Computed values

Calculations on a 5-layer stack of WS2 in AbA BcB CbC BcB CaC stacking (atomic planes listed from the bottom, A/B/C for anions and a/b/c for cations) with r2SCAN+rVV10 (remark: not checked against measurements) yield a CB edge position (0.53 of the way from the zone centre to K) vs. top vacuum level of -4.145 eV, a contribution of layer 1 from the bottom to the conduction band minimum of 11 %, a contribution of layer 2 from the bottom to the conduction band minimum of 26 %, a contribution of layer 3 from the bottom to the conduction band minimum of 36 %, a contribution of layer 4 from the bottom to the conduction band minimum of 23 % and a contribution of layer 5 from the bottom to the conduction band minimum of 5 %.
With DFT-r2SCAN, we obtain for aluminum hopping between interstitial positions in wurtzite GaN [P63mc, no. 186] (path: the lowest for long-range travel within one plane, charge +1) (remark: a rival form or path lies close; not checked against measurements) a migration energy Em at ΔV/V0 = -1.5% (hydrostatic) of 1.525 eV, a migration energy Em at ΔV/V0 = +1.5% (hydrostatic) of 1.507 eV, a migration energy at -2% biaxial strain in the (001) plane of 1.660 eV, a migration energy at +2% biaxial strain in the (001) plane of 1.372 eV, an Em under [100] uniaxial stress at -1% strain (most favourable orientation) of 1.507 eV and an Em under [100] uniaxial stress at +1% strain (most favourable orientation) of 1.483 eV.
With DD-PBE0, we obtain for F_O in amorphous Ga-Zn oxide (Ga:Zn = 1:5) (O site, original bond lengths 1.84 Å (Ga) and 1.96, 2.06, 2.15 Å (Zn)) (remark: a learned potential made the glass; not checked against measurements; one site in one model; the ion has left its site, so it's more like an interstitial near a neutral vacancy) a (1+/1-) transition level below the conduction band of 0.32 eV.
With r2SCAN+rVV10 on rev-vdW-DF2 geometries, we obtain for an ordered monolayer of the phosphonic acid C6H7O3P (R-PO(OH)2 → RPO3* + H2, R = phenyl) on clean Co(0001) (areal density 4.76 nm⁻², 2-molecule supercell) (remark: not checked against measurements) a reaction energy per molecule relative to the uncoated surface and gas-phase molecules (negative = favorable) of -2.38 eV and a work function of the unfunctionalized surface of 5.14 eV.
With ωB97X-D3(BJ), we obtain for gaseous RuF3(NH2)⁺ (doublet, cation of: amidotrifluororuthenium) a maximum F-Ru-N angle of 109 deg.
With DFT-r2SCAN, we obtain for F_O in amorphous In-Ga oxide (In:Ga = 3:1) (O site, original bond lengths 1.97 Å (Ga) and 2.12, 2.19, 2.32 Å (In)) (remark: a learned potential made the glass; not checked against measurements; one site in one model; in a larger cell the conduction band may take its electrons) a (1+/1-) transition level below the conduction band of -1.35 eV.
Calculations on the C2H5 + O → CH3CH + OH reaction with all species adsorbed on Ir(211) with RPBE//rev-vdW-DF2 (remark: not checked against measurements) yield a reaction energy E_rxn, non-interacting separate adsorbates of -0.25 eV.
With DFT-HSE06, we obtain for an interstitial palladium atom (Pd_i) in c-Si (ground-state configuration along the migration path) (remark: the same calculation in r2SCAN missed its lab check) a relaxation volume ΔV_rel of the 0 charge state of 8.0 Å^3.
With r2SCAN+rVV10 in VASP, we obtain for NH3 on rutile GeO2(110) with a fluorinated surface of 5.6 terminal and 5.6 bridging F per nm² (molecularly adsorbed at 0.93 per nm²) (remark: not checked against measurements; depends on the slab's thickness) an adsorption energy E_ads (negative = exothermic) of -0.39 eV.
Calculations on the aqueous cleavage of the Si-O bond of SiF3-OAs(OH)2 (a cluster model of arsenic-doped oxide) by water (3 further explicit waters, in pure water, associative path) with LC-ωPBE-D3(BJ)/SMD//B3LYP-D4 (remark: this method missed its lab check; in ωB97M-V/SMD it lies below a neighboring minimum, so is no barrier from that side) yield a Gibbs free energy of the second transition state (H transfer) relative to the separated reactants at 25 °C of 8.0 kJ mol⁻¹ and a ΔG‡ for H transfer via TS3 measured from the separated reactants at 25 °C of 13.8 kJ mol⁻¹.
Calculations on one Pt atom on suspended single-layer 1H-MoS2 with a pair of neighbouring V_S in the upper face with HSE06+rVV10 on r2SCAN+rVV10 geometries (remark: the same calculation in r2SCAN+rVV10 missed its lab check) yield an adsorption energy at the most stable site, relative to the isolated atom (positive = bound) of 5.62 eV, a saddle-point energy for permeation relative to the free atom of -1.58 eV, a ΔE_min (ref. adatom on pristine sheet) of -2.73 eV and an ETS for penetration vs. adatom on the pristine sheet of 1.30 eV.
Calculations on a 3-atom Pd cluster on Ru(0001), with a full layer of H in fcc hollows (lowest form found, including any reaction with the surface) with r2SCAN+rVV10 (remark: this method missed its lab check; it reacts with the surface, and a lower structure may well be missing; this method wrongly makes the bulk metal magnetic) yield a ΔE per atom relative to bulk metal of 0.50 eV.
Calculations on gaseous Mo(C5H4tBu)2H2 (from the crystal with space group P-1, 2 formula units per primitive cell) with rev-vdW-DF2 yield a magnitude of the molecular dipole of 0.92 D and an average molybdenum–carbon bond length of 2.296 Å.
Calculations on an O atom (bonded to 2 In and 1 Zn; 2.76 Å from the defect) at an O vacancy (charge 0; the missing O was bonded to 2 In and 2 Zn; nearest metals In at 1.8 Å, Zn at 2.0 Å, Zn at 2.1 Å, In at 2.4 Å and Zn at 3.2 Å) in a-In–Ga–Zn–O with cation ratio In:Ga:Zn = 3:1:1 with HSE06 on r2SCAN geometries (remark: such values missed their lab check; a learned potential made the glass) yield a C_Q(¹⁷O) of -3.19 MHz.
Calculations on a pair made of an interstitial hydrogen atom and an interstitial hydrogen atom (H_i–H_i) in diamond-cubic Ge [Fd-3m, no. 227] (at the measured lattice, charge 0, Cs symmetry, atom: the other of the defect's two H, with 1 H as neighbours) with DFT-r2SCAN (remark: the cell may be too small) yield an Einstein frequency along the stiffest axis (all other atoms fixed) of 2902 cm⁻¹, an Einstein wavenumber along the intermediate principal axis (all other atoms fixed) of 566 cm⁻¹ and a lowest vibrational wavenumber from the single-atom partial Hessian (all other atoms frozen) of 444 cm⁻¹.
Calculations on gaseous Ga(OSiH3) (name: (siloxo)gallium) with ωB97M-V//ωB97X-D3(BJ) yield a change in cation energy upon geometry optimization from the neutral structure of -0.47 eV.
Calculations on an O atom (bonded to 1 Ga and 2 Zn; to 1 In, 1 Ga and 1 Zn without the defect; 3.63 Å from the defect) at interstitial H (charge -1; as a hydroxyl; nearest metals Zn at 2.5 Å, Ga at 2.8 Å, In at 2.9 Å, Zn at 3.0 Å and Ga at 3.1 Å) in amorphous InGaZnO4 (cooled at 270 K/ps) with LAK on r2SCAN geometries (remark: such values missed their lab check; a learned potential made the glass; metals trap two of the electrons, and in HSE06 such forms are almost never as stable as charge +1; includes a lasting rearrangement of the glass; the sign means little, as η is near 1) yield a C_Q(¹⁷O) of -4.61 MHz.
Calculations on S at the fcc Cu Σ17(410)[001] symmetric tilt grain boundary (solute on the roomiest Cu site, 0.79 nm² of boundary per solute atom) with DFT-r2SCAN (remark: this method missed its lab check) yield an impurity segregation energy with respect to the substitutional position in bulk Cu (negative = attractive) of -0.51 eV.
With HISS, we obtain for a Si dangling bond (backed by three N) with added Br near the interface of SiO2 on Si3N4 (distance from interface 1 into the amorphous Si3N4: 2.0 Å) (remark: one site in one model; the site was built around H, so may be tight; a lower structure may be missing; not checked against measurements) an E_bind of Br (isolated-atom reference, positive = stable against loss of the atom), same charge 0 with and without the atom of 3.67 eV, an E_bind of Br (isolated-atom reference, positive = stable against loss of the atom), EF at the amorphous Si3N4 VBM of 2.15 eV, a Br binding energy with EF at midgap of a-Si3N4 (free-atom reference, positive = bound) of 3.67 eV and an Eb(Br) at EF = EC of a-Si3N4 (vs. free Br atom, Eb > 0 means bound) of 1.81 eV.
Calculations on Ti(CH3CH(CH3)O)3(NH3) adsorbed on N/Ti-terminated TiN(100) with optB88-vdW//rev-vdW-DF2 (remark: the same calculation in rev-vdW-DF2 missed its lab check) yield a ΔEf (vs. Ti(s), CH4(g), H2O(g), NH3(g), H2(g)) of -0.90 eV.
With r2SCAN+rVV10, we obtain for HfO2:Al (6.25 cat%) in the monoclinic P21/c phase with compensating V_O on 1.56% of sites (lattice-matched to the polar phase's (111) plane under -2% biaxial strain, own minimum-energy orientation, cation disorder from a single Hf30Al2O63 SQS) (remark: not checked against measurements; the monoclinic phase is strongly distorted) a mean static dielectric constant at fixed strain of 20.1, a static permittivity normal to the film at fixed strain, with its long axis at about 55° to the film's normal, its twofold axis at about 55° to the film's normal and the normal within its acute angle of 18.6, an orientationally averaged ε∞ of 4.48, a smallest principal component of the clamped static dielectric tensor of 14.4, a middle eigenvalue of the static dielectric tensor at fixed strain of 19.8 and a maximum principal value of the clamped static dielectric tensor (constant strain) of 26.2.
With rev-vdW-DF2 with HSE06 band edges, we obtain for Fe on Si's site in 4H-SiC [P63mc] (on the 2b site with 4 C neighbours at a mean 1.89 Å, with the pure elements as reservoirs) (remark: not checked against measurements) a formation energy with the Fermi level at midgap of 3.41 eV and an equilibrium charge state for a mid-gap Fermi level of 0.00 e.
With r2SCAN with HSE06 band edges, we obtain for a copper-for-indium substitution (Cu_In) in wurtzite InN (remark: this method missed its lab check) a highest thermodynamically stable charge state of 2 e and a minimum stable charge state of 0.00 e.
With scalar-relativistic r2SCAN, we obtain for a free pair of neutral xenon and lanthanum atoms (lowest-energy spin-unrestricted solution found) a Nα − Nβ at R = 1.6 Å of 3, a Nα − Nβ at R = 1.8 Å of 1, a Nα − Nβ at R = 2 Å of 1, a Nα − Nβ at R = 2.2 Å of 1, a Nα − Nβ at R = 3 Å of 3 and a Nα − Nβ at R = 3.25 Å of 3.